Calculated properties

When Fe₂Co₄Pt₉Al [P4/mmm, #123] is calculated with r²SCAN, the E_form is -0.33 eV per atom.